LaRhIn4Si2 [P4/mmm] was studied in r2SCAN, where its density equals 7.077 g/cm³, its mean distance to the nearest neighbour equals 2.696 Å, its lattice constant a equals 4.550 Å, its lattice constant c equals 8.581 Å and its mean distance from the In site to its 9 nearest neighbours equals 2.995 Å.
ZrNbW [Imma] was studied in r2SCAN, where its density equals 10.55 g/cm³, its mean distance to the nearest neighbour equals 2.877 Å, its lattice constant a equals 5.416 Å, its lattice constant b equals 5.525 Å, its lattice constant c equals 7.739 Å and its mean distance from the Nb site to its 6 nearest neighbours equals 2.745 Å.
Within r2SCAN, spinel Y2CdS4 [Fd-3m] is found to have a density of 3.905 g/cm³, a mean distance to the nearest neighbour of 2.619 Å, a lattice constant a of 11.25 Å and a mean distance from the Y site to its 6 nearest neighbours of 2.736 Å. Experiment gives it a density of 3.94 g/cm³ (spinel, X-ray density) and a = 11.216 Å (spinel).
AmBi [R-3m] was studied in PBEsol, where its density equals 11.60 g/cm³, its mean distance to the nearest neighbour equals 3.187 Å, its lattice constant a equals 4.491 Å, its lattice constant c equals 11.12 Å and its mean distance from the Bi site to its 6 nearest neighbours equals 3.187 Å.
Within r2SCAN, Ti6RuTeSe [P-6] is found to have a density of 6.484 g/cm³, a mean distance to the nearest neighbour of 2.599 Å, a lattice constant a of 7.193 Å, a lattice constant c of 3.400 Å and a mean distance from the Ti site to its first shell of neighbours of 2.937 Å.
Mo2ReS4Se2 [P3m1] was studied in rVV10, where its density equals 6.269 g/cm³, its mean distance to the nearest neighbour equals 2.482 Å, its lattice constant a equals 3.221 Å, its lattice constant c equals 19.58 Å and its mean distance from the Mo site to its 6 nearest neighbours equals 2.438 Å.
MnAu14Sn [P4/mmm] was studied in r2SCAN, where its density equals 17.12 g/cm³, its mean distance to the nearest neighbour equals 2.887 Å and its mean distance from the Au site to its 12 nearest neighbours equals 2.931 Å.
Within r2SCAN, Zr5MoSi4 [P4/m] is found to have a density of 6.160 g/cm³, a mean distance to the nearest neighbour of 2.603 Å, a lattice constant a of 6.915 Å, a lattice constant c of 3.746 Å and a mean distance from the Mo site to its 4 nearest neighbours of 2.719 Å.